zinc-blende InP (F-43m), As migration by the vacancy mechanism, path: the lowest for long-range travel, on P's site, paired with a vacancy of P, charge +1 by DFT-r2SCAN (remark: a rival form or path lies close; this method missed its lab check) → pressure derivative of the migration barrier, dE_m/dP 9.8 Å³, biaxial strain sensitivity of the activation energy for migration, (001) plane, tension positive, signed minimum over orientations -149 meV/%, maximum ∂E$_m$/∂ε$_{biax}$ over orientations, (001) plane, tensile strain positive 131 meV/%, minimum strain derivative of the migration barrier over orientations, uniaxial stress along [110] (tensile strain positive) -108 meV/%, upper limit over orientations of the slope of hopping barrier versus tensile strain, uniaxial loading along [110] 71 meV/%
adsorbate cyclo[CH$_2$CH$_2$CHCHCH] on a CoSi$_2$(110) slab with Co and Si both in the terminating layer by rev-vdW-DF2 (remark: this method missed its lab check) → reaction energy of formation from gaseous CH$_4$ and gaseous H$_2$ 4.21 eV
amorphous SiO$_2$ with 4.1 OH/nm², reaction O-H* + HfI4 → O-HfI3* + HI at a full inhibitor layer of acetic acid (bound by AcOH + OH* → C2H3O2* + H2O; 3.4 per nm²), in-plane cell area 1.45 nm² by optB88-vdW//r2SCAN+rVV10 (remark: not checked against measurements; a higher saddle may lie on the way; an unconfirmed saddle; one patch of a glass that a learned potential made; the slab has a lower form) → ΔE$_{TS}$ (vs. separated reactants) -0.75 eV, ΔE‡ (from the adsorbed state) 0.75 eV, E$_{TS}$(inhibited) − E$_{TS}$(uninhibited), each at its best site 0.11 eV
amorphous InGaZnO4 of low density (5.24 g/cm³), In atom (bonded to 5 O; 3.67 Å from the defect) at interstitial H (charge +1; as a hydroxyl; nearest metals Zn at 2.4 Å, In at 2.5 Å, In at 2.7 Å, In at 2.7 Å and Zn at 3.6 Å) by HSE06 on r2SCAN geometries (remark: such values missed their lab check, which had only other elements; a learned potential made the glass) → ¹¹⁵In nuclear quadrupole coupling constant (C_Q) 325 MHz
LuAl$_2$ (Fd-3m), complex of one Lu atom on an Al site and one Al vacancy by RPBE (remark: not checked against measurements) → binding energy E$_b$ for Al vacancy and Lu on Al's site (positive means attraction) 0.30 eV
Sn$_2$Hg$_2$Sr (C2/m), relaxed using the r2SCAN functional, b the shortest axis and a the longest by r2SCAN + Boltzmann transport with a constant mean free path (remark: this method missed its lab check; the bands' parts of the mean Hall coefficient nearly cancel, so unequal scattering could change even its sign) → 1/(e·abs(mean R$_H$)) at 295 K 2.34 ×10²² cm⁻³, μ$_H$/λ at 295 K (mean free path λ in nm) 0.641 cm²/Vs
pyrite-type nickel diphosphide by r2SCAN+rVV10//rev-vdW-DF2 (remark: not checked against measurements) → heat of formation (from solid Ni and black phosphorus) -0.4 eV per atom
breakup of surface-bound CCCC into adsorbed CCC and a C adatom on the Si-terminated (011) face of IrSi (unit cell edges b < a < c) by RPBE//rev-vdW-DF2 (remark: the barrier may be too low, as DFT didn't follow the whole path) → transition-state energy relative to the adsorbed reactant 1.85 eV
Si0.5Ge0.5(100)-(2×1), with one H on each dimer atom, after adsorbing 4.9 HF per nm², 1.23 nm² cell by r2SCAN+rVV10 (remark: a rebuilt layer, which a real surface needn't reach; one random arrangement of the alloy; this method missed its lab check on level shifts) → energy of the slab's highest occupied electronic state, with the vacuum level at zero -5.56 eV, lowest empty electronic level of the slab, measured from vacuum -3.89 eV
adsorbate cyclo[CCCHCHCH] on a CoAl(110) slab with Al and Co both in the terminating layer by optB88-vdW//rev-vdW-DF2 (remark: the same calculation in rev-vdW-DF2 missed its lab check) → reaction energy of formation from gaseous CH$_4$ and gaseous H$_2$ 5.86 eV
Cu (Fm-3m), Cd on Cu's site by DFT-PBEsol (remark: this method missed its lab check) → elastic dipole P, with P$_{ij}$ = P δ$_{ij}$ (positive for expansion of the host) 8.5 eV
5-atom cobalt cluster on the bare (0001) face of β-Si$_3$N$_4$, minimum-energy configuration found, non-reacted with the surface by DFT-PBEsol (remark: the same calculation in r2SCAN+rVV10 missed its lab check; the surface is metastable, as it has a lower form) → cluster binding energy per atom vs. separated adatoms on the surface (positive = bound) -0.08 eV, formation energy per metal atom (reference: bulk metal) 0.78 eV, E$_b$ = (E$_{slab}$ + n E$_{atom}$ − E$_{cluster}$/slab)/n 5.04 eV, fragmentation energy, N → 3 + 2 atoms, both fragments adsorbed -0.68 eV
second intermediate in the aqueous cleavage of the Si-Si bond of SiH(GeH3)2-SiH3 (a cluster model of SiGe) by F⁻, 3 further explicit waters, etchant at 1 mol/L, associative path; at this point: with the bond broken and a new group on the center by ωB97M-V/SMD//B3LYP-D4 → IAO net charge q(Si) of the central atom 0.80 e, leaving Si atom charge (IAO) -0.30 e, WBI of the newly formed Si–F bond 0.53
amorphous In-Ga-Zn oxide (In:Ga:Zn = 4:1:1), O atom (bonded to 4 In at 2.11 to 2.40 Å), defect-free, quenched sample 3 by HSE06 on r2SCAN geometries (remark: such values missed their lab check; a learned potential made the glass) → ¹⁷O C_Q 3.10 MHz
RuAl(110)/O/RuAl(110) sandwich (CsCl-type RuAl, 7.9 O atoms per nm²), bottom-to-top order, close-packed directions parallel by DFT-r2SCAN (remark: an idealized interface) → average net charge of the interlayer's oxygen atoms from Bader partitioning -1.71 e, minimum O–Al separation 1.72 Å, minimum O–Ru separation 2.14 Å
reaction Ni(dmap)2* → Ni(CH3N(CH3)CHCH(CH3)O)(dmap)* + H* on Ni/Si-terminated NiSi(111) precovered with 2.6 Si per nm², 1.54 nm² cell, dmap: 1-dimethylamino-2-propoxide by harmonic transition-state theory on rev-vdW-DF2 (remark: this method missed its lab check on clean surfaces' barriers; may be too fast, as any rise to the separated fragments isn't counted) → base-10 logarithm of the forward reaction rate constant in s⁻¹ at 200 °C -8.3, base-10 logarithm of the forward reaction rate constant in s⁻¹ at 300 °C -4.7, base-10 logarithm of the forward reaction rate constant in s⁻¹ at 400 °C -2.1, reactive sticking coefficient at 300 °C (log10) -7.4